Simulation summary

Calculations on aqueous [SnCl2(H2O)] (trigonal pyramidal, singlet) with B3LYP-D4/C-PCM with no outer waters yield a length of the shortest Sn–Cl bond of 2.513 Å, a length of the longest tin–chlorine bond of 2.518 Å and a Sn–O(water) bond distance of 2.378 Å.